Computed values

RPBE on rescaled r²SCAN geometries predicts that I bound to the Cu vacancy in Al2Cu (I4/mcm, tetragonal) (remark: not checked against measurements; the small cell strains the interstitial, raising its energy) has a log10 of the vacancies per host atom needed to trap half of the I (100 °C) of -25.8, a log10 of the vacancies per host atom needed to trap half of the I (400 °C) of -14.6 and a log10 of the vacancies per host atom needed to trap half of the I (800 °C) of -9.4.